First-principles data

Task: estimate the RPBE//rev-vdW-DF2 result for conversion of the ring species cyclo[CH<sub>2</sub>CH<sub>2</sub>CH<sub>2</sub>CH<sub>2</sub>CH<sub>2</sub>]* to cyclo[CH<sub>2</sub>CH<sub>2</sub>CH<sub>2</sub>CH<sub>2</sub>CH]* with release of H* onto Al/Sc-terminated Al<sub>3</sub>Sc(111) (remark: the reactant is unbound in this method, so this means little).
Answer: activation barrier from the adsorbed reactant 1.50 eV

Task: estimate the DD-r²SCAN result for substitutional W on the Si site (W<sub>Si</sub>) in 4H-silicon carbide (at the k site of Si, total magnetic moment 1 μ_B for q = +1 and 2 μ_B for q = 0) (remark: such values missed their lab check).
Answer: vertical emission energy if radiative (electron capture at charge +1) 1.42 eV, vertical photoionization energy (electron release from charge 0) 2.09 eV, vertical emission energy if radiative (hole capture at charge 0) 1.41 eV and vertical photoionization energy (hole release from charge +1) 2.08 eV

Q: What does BEEF-vdW on rev-vdW-DF2 geometries give for an ordered monolayer of the carboxylic acid C7H6O2 (R-COOH → RCOO* + ½ H2, R = phenyl) on adsorbate-free Ru(0001) surface (3.17 molecules per square nanometre, with 1 in the computational cell) (remark: not checked against measurements)?
A: The reaction energy per molecule (from the uncoated surface and the gas, negative if favourable) is -1.26 eV and the work function of the uncoated surface is 5.23 eV.

Q: What does HSE06 give for a silicon dangling bond back-bonded to three carbon atoms near the interface of SiO<sub>2</sub> with the (1-100) face of 4H-SiC (site 0.3 Å into 4H-SiC from slab interface 1) (remark: one site in one model; shallow levels aren't counted)?
A: The stable charge with the Fermi level at the VBM of 4H-SiC is 1 e and the stable charge with the Fermi level at the CBM of 4H-SiC is -1 e.

Q: What does r²SCAN+rVV10 give for MoCl5 adsorbed on a full inhibitor layer of pivalic acid (bound by tBuCOOH + OH* → C5H9O2* + H2O; 3.6 per nm²), less one molecule per cell, on a-Al<sub>2</sub>O<sub>3</sub> (7.2 OH/nm²) (slab cell with a surface area of 1.11 nm²) (remark: one patch of a glass that a learned potential made; the slab has a lower form)?
A: The shortest distance from the molecule's Cl to the surface's H is 2.44 Å, the height of the precursor's Mo above the undisturbed layer's top heavy atom is 0.5 Å and the net Bader charge of the adsorbed molecule is -0.02 e.

Q: What does RPBE on rescaled rev-vdW-DF2 geometries give for Mg in place of one Si atom 4.4 Å below the Si-terminated tetragonal WSi2(112) surface (remark: the same calculation in rev-vdW-DF2 missed its lab check on pure metals)?
A: The substitution energy (Mg taken from solid Mg, Si returned to solid Si) is 1.51 eV.

Task: estimate the r²SCAN-D4/SMD//B3LYP-D4 result for Ge–H bond rupture by H2O attack on the Ge model cluster Ge(GeH<sub>3</sub>)<sub>2</sub>(OH)–H in liquid water (+3 explicit H2O, pure H2O, associative, not the lowest path found) (remark: this method missed its lab check; ωB97M-V's barriers for Ge and SiGe are far above those from measured etch rates).
Answer: Gibbs energy barrier at 25 °C (largest rise from the reactants or any minimum reached first) 139.7 kJ/mol

Task: estimate the LDA result for the 8-formula-unit CaTiO<sub>3</sub> perovskite supercell with 1 Mg substituted for Ti and 2 La for Ca (lowest-energy config. found, stress = 0, SG P1, pseudocubic a ≤ b ≤ c) (remark: not checked against measurements; the perovskite cell's tilts and polarity may come from its cation order).
Answer: mean bond angle at the anions that join octahedra 154.1 degrees and largest deviation of a cell angle from 90° 0.9 degrees

Task: estimate the PBE0-D3(BJ)//ωB97X-D3(BJ) result for the gas-phase ion-pair formation e⁻ + SbH2(NHMe) → SbH(NHMe)⁺ + H⁻ + e⁻ (remark: not checked against measurements).
Answer: thermochemical threshold energy at 0 K 8.98 eV

Task: estimate the r²SCAN with HSE06 band edges + a polaron self-interaction correction result for a Mg interstitial (Mg<sub>i</sub>) in HZO (HfZrO<sub>4</sub>) (Cmmm) (at the chemical-potential limit giving the lowest formation energy, Δμ(Mg) = -0.53 eV (elemental reference)) (remark: a lower state may be missing; the host itself is unstable; the chemical potentials are unsure; not checked against measurements).
Answer: formation energy with Fermi level at valence band top (charge +1) -2.09 eV

Q: What does harmonic transition-state theory on r²SCAN+rVV10//rev-vdW-DF2 give for decomposition of adsorbed WO(C<sub>2</sub>H<sub>4</sub>)F<sub>3</sub> to adsorbed WOF<sub>3</sub> and adsorbed C<sub>2</sub>H<sub>4</sub> on the W(110) surface (remark: the same calculation in rev-vdW-DF2 missed its lab check on barriers)?
A: The log10 of the forward rate constant in s⁻¹ (200 °C) is 9.3, the log10 of the forward rate constant in s⁻¹ (300 °C) is 10.0, the log10 of the forward rate constant in s⁻¹ (400 °C) is 10.5 and the log10 of the backward rate constant in s⁻¹ (300 °C, per site at unit coverages) is 2.1.

Q: What does optB88-vdW//r²SCAN+rVV10 give for the reaction O-H* + Hf(NMe2)4 → O-Hf(NMe2)3* + HNMe2 (Hf(NMe2)4 = tetrakis(dimethylamido)hafnium) at a full inhibitor layer of ethanethiol (bound by EtSH + OH* → C2H5S* + H2O; 3.3 per nm²), less one molecule per cell, on amorphous HfO2 with 6.7 OH per nm² (1.19 nm² cell) (remark: not checked against measurements; one patch of a glass that a learned potential made)?
A: The reaction energy (from the separated reactants to the adsorbed products) is -2.04 eV.

Task: estimate the HSE06 on r²SCAN geometries result for a Ga atom (bonded to 4 O at 1.83 to 1.88 Å) (the higher in coupling of 2 such) in a-InGaZnO<sub>4</sub> (low density, 4.75 g/cc) (quenched structure 3, no defects) (remark: such values missed their lab check; a learned potential made the glass; the sign means little, as η is near 1).
Answer: quadrupole coupling C_Q of ⁷¹Ga 17.7 MHz

Task: estimate the harmonic transition-state theory on RPBE//rev-vdW-DF2 result for H–acac bond cleavage in adsorbed Hacac to give acac* and H* on the (321) face of Mo (Hacac: acetylacetone (enol), acac: acetylacetonate).
Answer: log10 of the forward rate constant in s⁻¹ (200 °C) 8.4, log10 of the forward rate constant in s⁻¹ (300 °C) 9.2, log10 of the forward rate constant in s⁻¹ (400 °C) 9.8, log10 of the backward rate constant in s⁻¹ (300 °C, per site at unit coverages) -0.4 and log10 of the reaction probability per collision from the gas (300 °C) 0.0

Task: estimate the LDA result for 2L-ZrSe<sub>2</sub> (antiparallel, AbC AcB → AbC BaC sliding) (site letters run upward through the stack, cations lowercase and anions uppercase) (remark: not checked against measurements).
Answer: lattice constant (fixed at the lone layer's) 3.709 Å, 2D elastic constant C11 of one layer 70.2 N/m and 2D elastic constant C12 of one layer 13.5 N/m

Q: What does harmonic transition-state theory on optB88-vdW//rev-vdW-DF2 give for the reaction SiBr3Cl* → SiBr2Cl* + Br* on Si-terminated tetragonal MoSi2(112) (remark: the same calculation in rev-vdW-DF2 missed its lab check on barriers)?
A: The log10 of the forward rate constant in s⁻¹ (200 °C) is 8.4, the log10 of the forward rate constant in s⁻¹ (300 °C) is 9.1, the log10 of the forward rate constant in s⁻¹ (400 °C) is 9.6, the log10 of the backward rate constant in s⁻¹ (300 °C, per site at unit coverages) is -5.1 and the log10 of the reaction probability per collision from the gas (300 °C) is -2.7.

Task: estimate the B3LYP-D4/C-PCM result for the silicon nitride cluster model Si(NHSiH<sub>3</sub>)<sub>3</sub>-NH<sub>2</sub> at the first transition state of its NH<sub>3</sub>-facilitated Si–N hydrolysis in water (3 further explicit waters, etchant at 1 mol/L, associative path; at this point: Si-O forms and H transfer).
Answer: Si-N distance (bond to the leaving group) 1.759 Å, magnitude of the imaginary frequency 788 cm-1, Si-O distance (forming bond) 2.080 Å and angle between the forming bond and the bond to the leaving group 85 degrees

Q: What does ωB97M-V//PBE0-D3(BJ) give for the gas-phase reaction Co(C2H4)(CO)2(NO) → Co(CO)2(NO) + C2H4 (remark: this method missed its lab check; the functionals disagree widely; spin-contaminated)?
A: The bond dissociation enthalpy at 298 K is 86.2 kJ/mol, the Gibbs energy of reaction at 298 K and 1 bar is 37 kJ/mol, the Gibbs energy of reaction at 500 K and 1 bar is 3 kJ/mol and the Gibbs energy of reaction at 700 K and 1 bar is -31 kJ/mol.

Q: What does r²SCAN+rVV10 give for the etch step (*Si)2GeF2 + HF(g) + H2O(g) → (*Si)GeF3 + *SiH + H2O(g) (HF breaking the Ge-Si back bond, with H2O as the proton's relay; once the site has reacted with 1 HF) on Si<sub>0.5</sub>Ge<sub>0.5</sub>(100)-(2×1), with one H on each dimer atom (initial bond lengths at one Ge site: Ge–F 1.74 and 1.76 Å, Ge–Si 2.39 and 2.39 Å, cell area 1.22 nm²) (remark: one random arrangement of the alloy)?
A: The lower bound on the transition state's imaginary frequency is 917 cm-1.

Task: estimate the r²SCAN result for HfCuGe<sub>2</sub> (P4/nmm).
Answer: lattice constant a 3.767 Å and lattice constant c 9.090 Å

Q: What does PBEsol give for the band of the N-H stretch of weakly hydrogen-bonded NH bonded to two Si (one mode per cell) at the reacting site before the step N-HfCl3* + NH3 → N-HfCl2(NH2)* + HCl (earlier: HfCl4 binds at N-H and loses Cl as HCl) on β-Si3N4(0001) with 6.0 NH2 and 6.0 NH per nm² (1.5 nm² cell) (remark: such values missed their lab check in r2SCAN+rVV10)?
A: The harmonic wavenumber is 3158 cm-1.

Task: estimate the B2GP-PLYP-D3(BJ)//ωB97X-D3(BJ) result for the appearance of H⁺ from gaseous AsH<sub>2</sub>(OH) under electron impact (co-products: AsH(OH) + 2 e⁻) (remark: not checked against measurements).
Answer: thermochemical threshold energy at 0 K 16.41 eV

Q: What does RPBE//rev-vdW-DF2 give for the (130) surface of scandium monosilicide (ScSi) (Cmcm) (outer planes as cut: Si/Si/Sc/Sc at depths of 0.0/1.3/1.7/2.1 Å, axes: 4.0 × 9.9 × 3.7 Å) (remark: not checked against measurements)?
A: The work function is 5.0 eV.

Q: What does rev-vdW-DF2 give for NH<sub>2</sub>NH(ads) on F-precovered Rh(111) with an F areal density of 9.9 × 10^14 cm⁻² (lateral cell area: 1.01 nm²) (remark: this method missed its lab check on clean surfaces)?
A: The formation energy (against NH3(g) and H2(g)) is -0.35 eV and the change in adsorption energy from the clean surface (positive if weaker) is -0.79 eV.